First-principles data

CaLa<sub>2</sub>Cu<sub>3</sub> in #123, hafnium incorporated on the lanthanum sublattice, 1 in every 8 substituted; r²SCAN; unit-cell parameter a 3.569 angstrom; c 10.77 angstrom; average distance from the dopant site to its 8 nearest neighbors 2.714 angstrom; ΔV/V (per-atom volumes) -3.096 %
La<sub>2</sub>ZnVO<sub>6</sub> in #148; r²SCAN; unit-cell parameter a 5.607 angstrom; c 13.26 angstrom
Mg3Y3AuCu2 in P-62m; r²SCAN; unit-cell parameter a 7.472 angstrom; c 4.063 angstrom; calculated density 5.611 g/cc; avg. NN distance r<sub>NN</sub> 2.868 angstrom; smallest interatomic separation 2.748 angstrom
Au<sub>4</sub>Ag<sub>3</sub>Al in #123; r²SCAN; unit-cell parameter a 2.969 angstrom; c 15.48 angstrom